Calculated properties

Ta<sub>3</sub>W<sub>2</sub> [I4/mmm, #139], Re replacing W, 1/10 substitution by DFT (r2SCAN) -> ΔE<sub>sub</sub> -1.0 eV
Nb<sub>3</sub>WMo<sub>8</sub> [Immm, #71] by MACE-MPA-0 (machine-learned potential) -> K<sub>0</sub> 301 GPa
SrGaN(100) surface [P4/nmm, #129], t<sub>film</sub> = 3.8 Å by DFT (PBEsol) -> ionization potential 2.4 eV
Y2RuIr3Si4 [C222] by DFT (r2SCAN) -> electronic DOS in a window of about ±0.4 eV centered on the Fermi energy 0.459 states/eV per atom